DFT results

## a-In–Ga–Zn–O with cation ratio In:Ga:Zn = 2:1:2, O atom (of a hydroxyl; neighbours Ga at 2.00 Å (which has 5 O), In at 2.13 Å (5 O), In at 2.47 Å (5 O); H at 1.000 Å; 1.0 Å from the defect) at interstitial H (charge +1; as a hydroxyl; nearest metals Zn at 2.5 Å, Ga at 2.5 Å, Zn at 2.5 Å, In at 2.7 Å and In at 2.7 Å)
HSE06 ΔSCF on r2SCAN geometries results
remark: a learned potential made the glass; includes a lasting rearrangement of the glass; without the cell's charged background, about 0.2 eV higher per unit of positive charge
O 1s binding energy relative to the average for oxygen in the defect-free film: 0.98 eV

## W(110)/a-SiO2/W(110) (+1.8 O/nm²), O atom (bonded to 1 Si at 1.60 Å and 1 Al at 1.72 Å with an angle of 123°; bonded to the added Al; 4.2 Å into the amorphous SiO2 from the electrode's outer plane) at Al on Si's site (3.0 Å into the amorphous SiO2 from the electrode's outer plane) in a stack
LAK ΔSCF on r2SCAN geometries results
remark: atoms' shifts narrowly missed their lab check; one small model of the interface; the stack has a lower, rebuilt form; includes a wider rearrangement of the stack
XPS binding-energy shift of O 1s from the same atom's defect-free value: -1.45 eV

## amorphous indium-gallium oxide (1:5 In:Ga), O atom (neighbours Ga at 1.86 Å (which has 4 O), Ga at 1.91 Å (4 O), Ga at 2.03 Å (4 O); 1.69 Å from the defect) at an O vacancy (charge +2; the missing O was bonded to 3 Ga; nearest metals Ga at 2.2 Å, Ga at 2.3 Å, Ga at 2.3 Å, Ga at 3.4 Å and In at 3.4 Å)
LAK ΔSCF on r2SCAN geometries results
remark: not checked against measurements; a learned potential made the glass; without the cell's charged background, about 0.2 eV higher per unit of positive charge
O 1s binding energy relative to the average for oxygen in the defect-free film: 0.81 eV

## amorphous gallium-zinc oxide (2:1 Ga:Zn), O atom (neighbours Ga at 1.86 Å (which has 5 O), Ga at 1.87 Å (5 O), Zn at 1.93 Å (4 O); 3.87 Å from the defect) at an O vacancy holding one H (charge +1; as H on metal; the missing O was bonded to 3 Ga; nearest metals Ga at 1.6 Å, Ga at 2.2 Å, Ga at 2.7 Å, Zn at 3.2 Å and Ga at 3.5 Å)
HSE06 ΔSCF on r2SCAN geometries results
remark: not checked against measurements; a learned potential made the glass; without the cell's charged background, about 0.2 eV higher per unit of positive charge
O 1s binding energy relative to the average for oxygen in the defect-free film: -0.19 eV

## HfZrO4 [Pc], vacancy-W pair (VZr–WHf), polar orthorhombic phase, Hf and Zr in alternate (001) planes, charge 0, atom: O with 1 O at 1.49 Å and 1 Hf at 2.11 Å, 1.7 Å from the defect
r2SCAN ΔSCF results
remark: such values missed their lab check
oxygen 1s core-electron binding energy minus its value at the same site in the defect-free lattice: 1.46 eV
O 1s core-level shift with respect to the site-averaged pristine bulk value: 1.24 eV
initial-state contribution to the O 1s core-level shift relative to the same site in the perfect crystal: 1.23 eV
final-state contribution to the O 1s core-level shift relative to the same site in the perfect crystal: 0.23 eV

## amorphous In3GaZn2O8 capped with amorphous HfO2, O atom (bonded to 1 Al at 1.88 Å, 1 Zn at 1.94 Å and 1 In at 2.11 Å; bonded to the added Al; 1.3 Å into the amorphous In3GaZn2O8 from the interface) at Al on In's site with added H (charge +1; 0.6 Å into the amorphous In3GaZn2O8 from the interface) in a stack
r2SCAN ΔSCF on HSE06 geometries results
remark: atoms' shifts narrowly missed their lab check; one small model of the interface
ΔBE(O 1s) vs. the interior mean of defect-free amorphous In3GaZn2O8: -0.04 eV

## Si(100)-(2×1):H with H–Si–Si–H dimers, O atom (in NO; bonded to N) of reacted NO (inserted into a surface Si-Si bond), coverage 0.85 × 10¹⁴ cm⁻²
PBEsol ΔSCF on r2SCAN+rVV10 geometries results
remark: not checked against measurements; other products may be lower; less sure, as electrons probably drifted into a level that the hole pulls down; about the mean of a spin-split line
ΔEB(O 1s) relative to O bound to 2 H in H2O(g): -5.07 eV

## a-In–Ga–Zn–O with cation ratio In:Ga:Zn = 2:3:1, O atom (neighbours Ga at 1.84 Å (which has 5 O), Ga at 1.87 Å (4 O)), melt-quench model no. 5, without defects
LAK ΔSCF on r2SCAN geometries results
remark: not checked against measurements; a learned potential made the glass
O 1s binding energy relative to the average for oxygen in the defect-free film: -0.28 eV

## a-In–Ga–Zn–O with cation ratio In:Ga:Zn = 3:1:1, O atom (neighbours Ga at 1.92 Å (which has 5 O), In at 2.10 Å (5 O), In at 2.15 Å (6 O); 2.5 Å from the defect) at an O vacancy holding one H (charge -1; as H on metal; the missing O was bonded to 2 In and 1 Ga; nearest metals In at 2.0 Å, Ga at 2.2 Å, In at 2.3 Å, In at 3.4 Å and Ga at 3.6 Å)
HSE06 ΔSCF on r2SCAN geometries results
remark: not checked against measurements; a learned potential made the glass; metals trap two of the electrons, and in HSE06 such forms are almost never as stable as charge +1; without the cell's charged background, about 0.2 eV higher per unit of positive charge
O 1s binding energy relative to the average for oxygen in the defect-free film: 0.43 eV

## amorphous Al2O3 on amorphous In3GaZn2O8, O atom (bonded to 2 Al at 1.71 to 1.75 Å and 1 In at 2.16 Å; 2.9 Å from the defect's centre; 0.9 Å into the amorphous In3GaZn2O8 from the interface) at an O vacancy (charge +2; 1.2 Å into the amorphous Al2O3 from the interface) in a stack
HSE06 ΔSCF results
remark: atoms' shifts narrowly missed their lab check; one small model of the interface; includes a wider rearrangement of the stack
XPS binding-energy shift of O 1s from the same atom's defect-free value: 0.72 eV

## Al2O3/Si(001) interface, O atom (bonded to 2 Si at 1.72 to 1.75 Å and 1 Al at 1.99 Å; 5.5 Å from the defect's centre; 0.1 Å into the amorphous Al2O3 from the interface) at interstitial H (charge +1; 1.5 Å into the amorphous Al2O3 from the interface) in a stack
HSE06 ΔSCF results
remark: atoms' shifts narrowly missed their lab check; one small model of the interface
ΔBE(O 1s) vs. the interior mean of defect-free amorphous Al2O3: 1.17 eV

## a-In–Ga–Zn–O with cation ratio In:Ga:Zn = 1:4:1, O atom (of a hydroxyl; neighbours Ga at 1.87 Å (which has 4 O), In at 2.37 Å (6 O); H at 0.970 Å; 0.97 Å from the defect) at interstitial H (charge -1; as a hydroxyl; nearest metals Ga at 2.4 Å, In at 2.7 Å, Ga at 3.0 Å, Ga at 3.3 Å and Ga at 3.4 Å)
r2SCAN ΔSCF results
remark: a learned potential made the glass; metals trap two of the electrons, and in HSE06 such forms are almost never as stable as charge +1; includes a lasting rearrangement of the glass; without the cell's charged background, about 0.2 eV higher per unit of positive charge
O 1s binding energy relative to the average for oxygen in the defect-free film: 1.28 eV

## amorphous gallium-zinc oxide (1:2 Ga:Zn), O atom (neighbours Ga at 1.86 Å (which has 4 O), Zn at 2.02 Å (3 O), Zn at 2.03 Å (5 O), Zn at 2.15 Å (4 O); 2.67 Å from the defect) at an O vacancy (charge 0; the missing O was bonded to 1 Ga and 3 Zn; nearest metals Zn at 1.5 Å, Ga at 1.7 Å, Zn at 2.2 Å, Zn at 2.2 Å and Zn at 3.3 Å)
LAK ΔSCF on r2SCAN geometries results
remark: not checked against measurements; a learned potential made the glass
O 1s binding energy relative to the average for oxygen in the defect-free film: -0.35 eV

## amorphous SiO2 capped with amorphous HfO2, O atom (bonded to 1 H at 0.97 Å and 3 Hf at 2.27 to 2.39 Å; bonded to the added H; 2.3 Å into the amorphous HfO2 from the interface) at an O vacancy with added 2 H (charge +4; 0.3 Å into the amorphous HfO2 from the interface) in a stack
HSE06 ΔSCF results
remark: atoms' shifts narrowly missed their lab check; one small model of the interface; includes a wider rearrangement of the stack; an unsure alignment; the passivant doesn't stay bonded at the defect
ΔBE(O 1s) vs. the interior mean of defect-free amorphous HfO2: 2.93 eV

## bare AlN(10-10), O atom (in C12H10Co2O6; bonded to C; 2.8 Å above the adsorbate-free surface's top heavy atom) of reacted dicobalt hexacarbonyl tert-butylacetylene (rearranged), coverage 0.59 per nm²
HSE06 ΔSCF on r2SCAN+rVV10 geometries results
remark: not checked against measurements; other products may be lower; less sure, as electrons probably drifted into a level that the hole pulls down
core-level O 1s binding-energy shift (relative to O bonded to C in gaseous CCTBA): -1.09 eV

## amorphous In-Zn oxide (In:Zn = 1:2), O atom (of a hydroxyl; neighbours Zn at 1.97 Å (which has 4 O), Zn at 2.02 Å (4 O), Zn at 2.14 Å (4 O); H at 0.969 Å; 0.97 Å from the defect) at interstitial H (charge -1; as a hydroxyl; nearest metals Zn at 2.5 Å, Zn at 2.6 Å, Zn at 2.7 Å, Zn at 2.8 Å and Zn at 2.9 Å)
HSE06 ΔSCF on r2SCAN geometries results
remark: a learned potential made the glass; it may ionize in a larger cell; metals trap two of the electrons, and in HSE06 such forms are almost never as stable as charge +1; includes a lasting rearrangement of the glass; without the cell's charged background, about 0.2 eV higher per unit of positive charge
O 1s binding energy relative to the average for oxygen in the defect-free film: 1.71 eV

## TiN(001)/a-SiO2/TiN(001) MIM structure with 1.7 added oxygen atoms per nm², O atom (bonded to 2 Si at 1.64 to 1.76 Å and 1 Ti at 2.17 Å; 3.0 Å from the defect's centre; 2.1 Å into the amorphous SiO2 from the electrode's outer plane) at H on O's site (2.0 Å into the amorphous SiO2 from the electrode's outer plane) in a stack
PBEsol ΔSCF on r2SCAN geometries results
remark: atoms' shifts narrowly missed their lab check; one small model of the interface; the shift's zero is unsure by a few tenths of an eV
EB(O 1s) − ⟨EB⟩(O 1s in defect-free amorphous SiO2, 3–5.5 Å from the metal): 0.02 eV
O 1s core-level shift in the initial-state approximation, referenced to the average over sites 3–5.5 Å from the metal in defect-free a-SiO2: 0.85 eV
O 1s final-state shift relative to the mean line of defect-free amorphous SiO2 between 3 and 5.5 Å from the metal: -0.83 eV

## 4H-SiC(0001)/Al2O3 interface structure, O atom (bonded to 2 Al at 1.71 to 1.77 Å with an angle of 111°; 4.7 Å from the defect's centre; 3.1 Å into the amorphous Al2O3 from the interface at the Si face (0001) of 4H-SiC) at interstitial H (charge -1; 2.9 Å into the amorphous Al2O3 from the interface at the Si face (0001) of 4H-SiC) in a stack
HSE06 ΔSCF results
remark: atoms' shifts narrowly missed their lab check; one small model of the interface; includes a wider rearrangement of the stack
XPS binding-energy shift of O 1s from the same atom's defect-free value: -0.73 eV

## clean monoclinic HfO2(001) surface, O atom (in C5HF6O2; bonded to C, and to 2 Hf of the surface) of reacted hexafluoroacetylacetone (enol) (split into C5HF6O2 (on Hf and O) and H (on O)), coverage 0.95 × 10¹⁴ cm⁻²
r2SCAN ΔSCF on r2SCAN+rVV10 geometries results
remark: not checked against measurements; the surface is metastable, as it has a lower form; other products may be lower
O 1s chemical shift relative to O bonded to C in gas-phase Hhfac: -1.63 eV
initial-state part of the O 1s shift (relative to O bonded to C in gaseous Hhfac): -0.24 eV
screening contribution to the O 1s CLS vs. O bonded to C in gas-phase hfacH: -1.39 eV

## amorphous In-Zn oxide (In:Zn = 5:1), O atom (neighbours Zn at 1.92 Å (which has 4 O), In at 2.05 Å (5 O), In at 2.12 Å (5 O); 2.47 Å from the defect) at an O vacancy (charge +2; the missing O was bonded to 3 In; nearest metals In at 2.2 Å, In at 2.4 Å, In at 2.7 Å, Zn at 2.9 Å and In at 3.4 Å)
r2SCAN ΔSCF results
remark: not checked against measurements; a learned potential made the glass; without the cell's charged background, about 0.2 eV higher per unit of positive charge
O 1s binding energy relative to the average for oxygen in the defect-free film: 0.35 eV

## Mo(110)/a-SiO2/Mo(110) (+1.8 O/nm²), O atom (bonded to 2 Si at 1.62 Å with an angle of 126°; 3.4 Å from the defect's centre; 4.2 Å into the amorphous SiO2 from the electrode's outer plane) at interstitial F (1.7 Å into the amorphous SiO2 from the electrode's outer plane) in a stack
r2SCAN ΔSCF results
remark: atoms' shifts narrowly missed their lab check; one small model of the interface; the stack has a lower, rebuilt form
XPS binding-energy shift of O 1s from the same atom's defect-free value: -0.04 eV

## hydroxylated monoclinic ZrO2(-111), with 4.5 bridging OH per nm², O atom (bonded to C and Hf; accepting an H bond from O; one of 2 alike) of intact adsorbed Hf(OMe)4, coverage 0.75 per nm²
HSE06 ΔSCF on r2SCAN+rVV10 geometries results
remark: not checked against measurements; a bond of the surface opens
O 1s binding energy shift relative to O bonded to C and Hf in gas-phase Hf(OMe)4: -1.23 eV

## orthorhombic Hf0.5Zr0.5O2(100)/amorphous SiO2 stack, O atom (bonded to 1 Al at 1.74 Å and 1 Zr at 1.89 Å with an angle of 126°; bonded to the added Al; 0.5 Å into the orthorhombic Hf0.5Zr0.5O2 from the interface) at an O vacancy with 2 Al in place of Hf and Zr beside it (charge -2; 1.0 Å into the orthorhombic Hf0.5Zr0.5O2 from the interface) in a stack
PBEsol ΔSCF on HSE06 geometries results
remark: atoms' shifts narrowly missed their lab check; one small model of the interface; the alloy is an ordered stand-in
ΔEB(O 1s) relative to the mean defect-free o-Hf0.5Zr0.5O2 line: -1.09 eV
ground-state part of the O 1s core-level binding-energy shift vs. the average line in pristine orthorhombic Hf0.5Zr0.5O2: -1.50 eV
final-state contribution to the O 1s core-level shift relative to the average line inside defect-free orthorhombic Hf0.5Zr0.5O2: 0.41 eV

## bare θ-TaN(0001), ending in Ta, O atom (in C5HF6O2; bonded to C, and to 3 Ta of the surface; one of 2 alike) of reacted hexafluoroacetylacetone (enol) (split into C5HF6O2 (on Ta) and H (on Ta)), coverage 1.12 × 10¹⁴ cm⁻²
PBEsol ΔSCF on r2SCAN+rVV10 geometries results
remark: not checked against measurements; the surface is metastable, as it has a lower form; other products may be lower
core-level O 1s binding-energy shift (relative to O bonded to C in gaseous Hhfac, after adding the adsorbate-free surface's work function): -1.00 eV